Compound & Symmetry & Case & Functional & Remark & Result \\
\hline
(100)-oriented kesterite AgCuZnSnSe₄ surface & - & - & DFT-r2SCAN & on (100), next to Se & ΔE‡_diss from H₂(g) (r²SCAN) 1.126 eV; ETS(H₂ dissociation, r²SCAN) 1.13 eV \\
(131)-oriented Ra₅YO₆ surface & C2/m & - & DFT-r2SCAN & on (131), next to O and Ra & ΔE‡_diss from H₂(g) (r²SCAN) 0.181 eV; final-state energy for H₂ dissociation onto adjacent sites (r2SCAN) -0.05 eV; ETS(H₂ dissociation, r²SCAN) 0.18 eV \\
Mg4Cu & I4/m & (110) surface & DFT-r2SCAN & on (110), next to Mg & ΔE‡_diss from H₂(g) (r²SCAN) 0.91 eV; final-state energy for H₂ dissociation onto adjacent sites (r2SCAN) -0.27 eV; ETS(H₂ dissociation, r²SCAN) 0.91 eV \\
(01-12)-oriented lead(II) orthovanadate surface & R-3m & - & DFT-r2SCAN & on (01−12), next to O and Pb & ΔE‡_diss from H₂(g) (r²SCAN) 0.646 eV; final-state energy for H₂ dissociation onto adjacent sites (r2SCAN) 0.46 eV; ETS(H₂ dissociation, r²SCAN) 0.65 eV \\
(001)-oriented stannite-type Cu₂HgSnTe₄ surface & - & - & DFT-r2SCAN & on (001), next to Cu and Te & ΔE‡_diss from H₂(g) (r²SCAN) 1.697 eV; final-state energy for H₂ dissociation onto adjacent sites (r2SCAN) 1.61 eV; ETS(H₂ dissociation, r²SCAN) 1.70 eV \\
La4N3F & Cmmm & (010) surface & DFT-r2SCAN & on the LaN side of (010), next to La & ΔE‡_diss from H₂(g) (r²SCAN) 0.031 eV; ETS(H₂ dissociation, r²SCAN) 0.03 eV \\
(112)-oriented Cu₃AsTe₄ surface & I-42m & - & DFT-r2SCAN & on the Te side of (112), next to Te & ΔE‡_diss from H₂(g) (r²SCAN) 0.889 eV; final-state energy for H₂ dissociation onto adjacent sites (r2SCAN) 0.19 eV; ETS(H₂ dissociation, r²SCAN) 0.89 eV \\
(101)-oriented YNiGe surface & Pnma & - & DFT-r2SCAN & on (101), with the saddle 0.11 eV below the gas & ΔE‡_diss from H₂(g) (r²SCAN) 0 eV \\
(10-110)-oriented Dy₅S₄ surface & R-3m & - & DFT-r2SCAN & on (1 0 −1 10), with the saddle 0.11 eV below the gas & ΔE‡_diss from H₂(g) (r²SCAN) 0 eV \\
(114)-oriented Pt₂AuH₂ surface & I4/mmm & - & DFT-r2SCAN & on (114), with the saddle 0.43 eV below the gas & ΔE‡_diss from H₂(g) (r²SCAN) 0 eV \\
Ti4ZnBi2 & I4/mcm & (110) surface & DFT-r2SCAN & on (110), next to Ti & ΔE‡_diss from H₂(g) (r²SCAN) 0 eV; final-state energy for H₂ dissociation onto adjacent sites (r2SCAN) -0.62 eV \\
MgGeAs2 & I-42d & (110) surface & DFT-r2SCAN & on (110), next to As and Mg & ΔE‡_diss from H₂(g) (r²SCAN) 0.784 eV; r2SCAN E_act for H₂_ads dissociation 0.90 eV; ETS(H₂ dissociation, r²SCAN) 0.78 eV; final-state energy for H₂ dissociation onto adjacent sites (r2SCAN) 0.74 eV \\
(110)-oriented La₃PI₃ surface & I4₁32 & - & the study of a molecule's splitting in DFT (r2SCAN, on a path from the gas that only a learned potential relaxed) & on the LaI side of (110) & ΔE‡_diss from H₂(g) (r²SCAN) 0 eV \\
(100)-oriented HoAsSe surface & Pnma & - & DFT-r2SCAN & on (100), next to Ho and Se & ΔE‡_diss from H₂(g) (r²SCAN) 2.152 eV; final-state energy for H₂ dissociation onto adjacent sites (r2SCAN) 2.07 eV; ETS(H₂ dissociation, r²SCAN) 2.15 eV \\
(120)-oriented MgHg₄Te₅ surface & I-4 & - & DFT-r2SCAN & on (120), next to Hg and Te & ΔE‡_diss from H₂(g) (r²SCAN) 1.366 eV; r2SCAN E_act for H₂_ads dissociation 1.44 eV; ETS(H₂ dissociation, r²SCAN) 1.37 eV; final-state energy for H₂ dissociation onto adjacent sites (r2SCAN) 0.89 eV \\
(11-20)-oriented Hg₅Te₄S surface & R3m & - & DFT-r2SCAN & on (11−20), next to Hg and S & ΔE‡_diss from H₂(g) (r²SCAN) 0.842 eV; final-state energy for H₂ dissociation onto adjacent sites (r2SCAN) 0.19 eV; ETS(H₂ dissociation, r²SCAN) 0.84 eV \\